First-principles data

scalar-relativistic r2SCAN gives an isolated pair of neutral Ne and Pd atoms (lowest electronic state found, spin-unrestricted) a net number of unpaired spins (0.5 Å apart) of 0.00, a net number of unpaired spins (0.7 Å apart) of 0.00, a net number of unpaired spins (0.8 Å apart) of 0.00, a net number of unpaired spins (0.9 Å apart) of 0.00, a net number of unpaired spins (1 Å apart) of 0.00 and a net number of unpaired spins (1.1 Å apart) of 0.00.

r2SCAN molecular dynamics gives the recoil ejection of Hf from the surface of rearranged form of bare monoclinic HfO2(001) (15.09 eV Hf recoil perpendicular to and away from the surface, site 0.92 Å below the outermost atom, 5 Hf–O surface bonds, cell area 1.06 nm², 0 K, one run) (remark: may be off, as the trajectory didn't conserve energy well) a magnetic moment within the Hf's atomic spheres (at 136.87 fs) of 0.00 μB, a magnetic moment within the Hf's atomic spheres (at 174.1 fs) of 0.00 μB and a magnetic moment within the Hf's atomic spheres (at 217.67 fs) of 0.00 μB.

r2SCAN-D4/SMD//B3LYP-D4 predicts that the aqueous oxidation of the Si-Si bond of SiH(SiH3)2-SiH3 (a cluster model of silicon) by HOCl (3 further explicit waters, etchant at 1 mol/L, one-step oxidation) (remark: this method missed its lab check) has a Gibbs energy barrier at 25 °C (largest rise from the reactants or any minimum reached first) of 67.0 kJ/mol and a log10 of the Eyring rate per bond in s⁻¹ (25 °C, 1 mol/L of etchant) of 1.1.

HSE06-D3(BJ)//r2SCAN+rVV10 with a CCSD(T) cluster correction gives the etch step (*Si)3Si• + CHF3(g) → (*Si)3SiF + CHF2(g) (the dangling bond taking F from CHF3) on mono-F-terminated Si(111), one F per top-layer Si (surface unit cell of 1.15 nm²) (remark: not checked against measurements) an adsorption energy before reaction (negative if bound) of -0.16 eV, a reaction energy (from the separated reactants to the separated products) of -0.21 eV, a reaction energy (from the separated reactants to the adsorbed products, before desorption) of -0.32 eV and a desorption energy of the gaseous product of 0.11 eV.

LAK on r2SCAN geometries gives an In atom (bonded to 5 O; 3.64 Å from the defect) at an O vacancy (charge 0; the missing O was bonded to 4 In; nearest metals In at 1.9 Å, In at 2.1 Å, In at 2.2 Å, Ga at 3.3 Å and In at 3.6 Å) in amorphous oxide of In and Ga in the atomic ratio 1:2 (remark: such values missed their lab check, which had only other elements; a learned potential made the glass) a quadrupole coupling C_Q of ¹¹⁵In of 111 MHz.

r2SCAN-D4/SMD//B3LYP-D4 gives the aqueous oxidation of the Si-H bond of Si(OSiH3)3-H (a cluster model of silicon's native oxide) by peracetic acid with HF (extra explicit H2O: 3, etchant: 1 M and preassociated, oxidation: multistep) (remark: this method missed its lab check; in ωB97M-V/SMD it lies below a neighboring minimum, so is no barrier from that side) a Gibbs energy of the first transition state relative to the separated reactants (Si-O forms and H transfer, 25 °C) of 62.7 kJ/mol.

HSE06 hybrid DFT predicts that Cl_i in wurtzite aluminum nitride (in the lowest-energy configuration along its migration path) (remark: not checked against measurements) has a relaxation volume (charge +1, Fermi level at the valence band top) of 16.6 Å³ and a relaxation volume (charge +1, Fermi level at the conduction band bottom) of 23.6 Å³.

HSE06 on r2SCAN geometries gives Zn-doped InAs (F-43m, 6.6×10²⁰ cm⁻³, 3.7% of In sites substituted) (periodic doping, neutral charge state, lattice vectors held at pristine r2SCAN+rVV10 values, SOC off) (remark: not checked against measurements) a band velocity relative to the undoped band's (corrected for the array's band folding, at the Fermi surface) of 1, a spectral weight kept by the unfolded band (at the Fermi surface) of 99 %, a share of the band on Zn (at the Fermi surface) of 1.4 % and a share of the band on the replaced atom before doping (at the Fermi surface) of 1.0 %.

ωB97X-D3(BJ) predicts that gaseous MoO(SiH2ClO)Cl3 has a dipole moment of 2.94 D.

transition-state theory on ωB97M-V//r2SCAN+rVV10 predicts that the reaction Ge2H6(g) → Ge2H5* + H* (dissociative adsorption; Ge2H5 goes to the Ge atom and H to the Si atom) at the two atoms of one dimer (bare Si and bare Ge) on Si(001)-(2×1):H surface, apart from the reacting sites (surface cell area 2.36 nm²) (remark: r2SCAN+rVV10 missed its lab check on barriers) has a log10 of the rate constant of crossing the barrier in s⁻¹ (from the adsorbed state, 800 °C) of 10.4 and a log10 of the rate constant of crossing the barrier in s⁻¹ (from the adsorbed state, 1000 °C) of 10.7.

HSE06 ΔSCF on r2SCAN+rVV10 geometries gives a C atom (bonded to H and 3 C; one of 3 alike) of intact adsorbed La(iPrCp)3 on α-cristobalite SiO2(101) surface with 4.9 single silanol groups per nm² (surface coverage 0.61 nm⁻²) (remark: not checked against measurements) a core-level C 1s binding-energy shift (relative to C bonded to H and 3 C in gaseous La(iPrCp)3) of -0.52 eV.

r2SCAN meta-GGA predicts that a Zn atom (with a share of the trapped electrons; neighbours O at 1.92 and 2.03 Å; H at 2.01 Å; nearest metal Zn at 2.44 Å; 2.01 Å from the defect) at an O vacancy holding one H (charge -1; as H on metal; the missing O was bonded to 4 Zn; nearest metals Zn at 1.8 Å, Zn at 1.9 Å, Zn at 2.1 Å, Zn at 2.7 Å and Zn at 3.1 Å) in amorphous oxide of In and Zn in the atomic ratio 1:5 (remark: such values missed their lab check; a learned potential made the glass; it may ionize in a larger cell; metals trap two of the electrons, and in HSE06 such forms are almost never as stable as charge +1) has a quadrupole coupling C_Q of ⁶⁷Zn of 26.3 MHz and a field-gradient asymmetry η of 0.70.

RPBE on r2SCAN+rVV10 geometries predicts that Ru single atom + V_Se(top) in free-standing 1T-PtSe2 monolayer (remark: not checked against measurements; the top is a crossing of two electronic states; this method shows no barrier at that structure) has a barrier to pass through the sheet from where it lands (from below) of -0.01 eV.

r2SCAN+rVV10 predicts that the reaction Mg(CH3)* + F* + Al(CH3)3(g) → Mg(CH3)2* + AlF(CH3)2(g) at a top Mg atom (originally bonded to 5 F) on (110) surface of MgF2 (surface unit cell of 1.58 nm²) (remark: not checked against measurements; a state may be metastable) has a reaction energy of the ligand's uptake of 1.47 eV.

GGA-PBEsol gives polar orthorhombic (Pca21) ZrO2 with Ga on 6.25% of the cation sites and Ta on 6.25% of the cation sites (stress-free, one quasi-random Zr28Ga2Ta2O64 cell, uniform polarization reversal with oxygen crossing the cation planes, through Pbcm) (remark: the same calculation in r2SCAN+rVV10 missed its lab check; real films switch at far lower fields) an intrinsic coercive field from the path's steepest slope (forward) of 13.2 MV/cm and an intrinsic coercive field from the path's steepest slope (backward) of 12.4 MV/cm.

LAK on r2SCAN geometries predicts that an O atom (bonded to 2 In and 2 Zn; to 3 In and 2 Zn without the defect; 3.99 Å from the defect) at an O vacancy (charge +2; the missing O was bonded to 1 In and 3 Zn; nearest metals Zn at 2.1 Å, In at 2.2 Å, Zn at 2.3 Å, Zn at 2.4 Å and In at 3.4 Å) in amorphous oxide of In and Zn in the atomic ratio 1:3 (remark: such values missed their lab check; a learned potential made the glass; includes a lasting rearrangement of the glass) has a quadrupole coupling C_Q of ¹⁷O of -2.12 MHz.